formula	space group	system	theory	remark	result
PbZnS2 (lead zinc sulfide)	Pmn21, No. 31	-	r2SCAN+rVV10	without LO-TO splitting	maximum zone-center phonon frequency (no LO-TO splitting) 347 cm^-1
CaNi2As2 (calcium nickel arsenide)	I4/mmm, No. 139	on the lattice of CaRu2As2	r²SCAN	-	mean distance to the closest neighbouring atom 2.563 angstrom; mean distance between the nickel site and the 4 closest atoms 2.382 angstrom
Be2Sn2P3Sb	C2, No. 5	-	PBEsol	-	Debye temperature from elastic constants 372.3 K
BaCu2Sb2 (barium copper antimonide)	P4/nmm, No. 129	-	r²SCAN	-	DOS within ~0.2 eV of EF 0.342 states/eV per atom
RuNiMgGa intermetallic	F-43m, No. 216	on the lattice of RuNiZnGa	rVV10	-	lowest q = 0 optical phonon frequency ν_opt (minus sign if imaginary) 194.3 cm^-1
AlPS2TeSe	P1, No. 1	1 + 1 superlattice	r²SCAN	-	static dielectric constant ε0 8.2
Pd2RhAl3 intermetallic	P-3m1, No. 164	-	r²SCAN	-	DOS within ~0.4 eV of EF 0.425 states/eV per atom; G_VRH 48.32 GPa; Hill-averaged Young's modulus 133.4 GPa; highest Γ-point phonon frequency of the simulation cell 295.7 cm^-1; enthalpy of mixing ΔH_mix from the Pm-3m end members RhAl and PdAl 38.27 meV atom⁻¹; ν (Hill average) 0.380
BeHg2ZnTe4 (beryllium mercury zinc telluride)	R3m, No. 160	+1.2% biaxial strain in the (10-10) plane	r²SCAN	-	lowest q = 0 optical phonon frequency ν_opt (minus sign if imaginary) 17.88 cm^-1